Calculations on a (110) film of PtNiAl2 (about 8 Å thick, with Ga for the outermost Al) with PBEsol yield a work function φ of 4.81 eV.
With LDA, we obtain for the (100) surface of TiNbGe in I4/mmm (11.2 Å film) a calculated energy band gap of 0.00 eV.
With HSE06, we obtain for a neutral In-on-Te antisite in Y10In3Te3 in P-62m (32-atom cell) an electronic DOS in a window of about ±0.4 eV centered on the Fermi energy of 0.539 states/eV per atom.
Calculations on RhPt3 in Pm-3m with WC (remark: doubtful: it includes the strain energy of another functional's geometry) yield an enthalpy of formation of -0.01 eV per atom.
With r2SCAN+rVV10, we obtain for an Ir-on-Pt substitution in 1T-PtSe2 in P-3m1 (1 in every 18 substituted) a cell parameter a of 3.738 Å, a lattice parameter c of 5.151 Å, an average distance from the dopant site to its 6 nearest neighbors of 2.490 Å and a ΔV_atom/V_atom of -1.586 %.
With PBEsol, we obtain for a (100)-oriented slab of SrInN (film thickness ~10 Å, plane indexed on the ordered lattice) a work function φ of 3.05 eV.
With r2SCAN-L, we obtain for CoNi5Si6 in Pmm2 an electronic DOS in a window of about ±0.4 eV centered on the Fermi energy of 0.282 states/eV per atom.
With r²SCAN, we obtain for an Ag-on-Cu substitution in CuAu-ordered CuInS2 in P-4m2 (doped with 25% silver) a calculated largest energy gap near the Fermi level of 0.308 eV and a calculated ε(lowest unoccupied) − ε(highest occupied) of 0.308 eV. Measurements on undoped CuInS2 (chalcopyrite) find a band gap of 1.5 eV (direct, rounded value).